[PBEsol on HSE06 geometries] alpha-quartz SiO2 (P3221), Al on Si's site next to interstitial Cu, charge -1, spin 1/2, about C2 symmetry, nucleus: O with 2 Si at 1.60 to 1.72 Å, 2.54 Å from the atom with the most spin, mean of 2 alike (remark: this charge is never the stable one): isotropic part of the ¹⁷O hyperfine tensor = -102 MHz, ¹⁷O anisotropic HFCC A_aniso (A∥ = A_iso + 2A_aniso) = -23.1 MHz, ¹⁷O quadrupole coupling constant = -4.21 MHz, spin-up minus spin-down electron count in the atom's Voronoi cell = 0.151 electrons
[HSE06] monoclinic HfO2 (P21/c), B dopant on a Hf site, charge 0, spin 1/2, about C1 symmetry, nucleus: O with 3 Hf at 2.05 to 2.10 Å, 2.83 Å from the atom with the most spin: isotropic part of the ¹⁷O hyperfine tensor = -4.08 MHz, ¹⁷O anisotropic HFCC A_aniso (A∥ = A_iso + 2A_aniso) = -2.34 MHz, ¹⁷O quadrupole coupling constant = 0.91 MHz, nuclear quadrupole coupling asymmetry η = 0.81, spin-up minus spin-down electron count in the atom's Voronoi cell = 0.011 electrons, atomic s spin population ρs (PAW sphere) = 0.001 electrons